First-principles data

Task: estimate the rVV10 result for an ultrathin sheet of Ga₂Bi₂As₃Br₃ (lattice fixed to that of Bi₂In₂As₃Br₃) (remark: doubtful).
Answer: VBM depth below vacuum 5.87 eV

Q: What does DFT-PBE give for a sheet of Pb2SSe (+2% uniaxial strain in its plane, at right angles to a shortest lattice vector) (remark: doubtful)?
A: The VBM depth below vacuum is 4.43 eV.